PBE gives Ga₃O₄ [Fd-3m, cubic] ([001] axis strained uniaxially by +1.6%) an average DOS within approximately ±0.4 eV of the Fermi level of 0.205 states/eV per atom, a strain-induced change in total energy of 1.057 meV per atom and a stress along the uniaxial loading direction (positive for tension) of 1.858 GPa.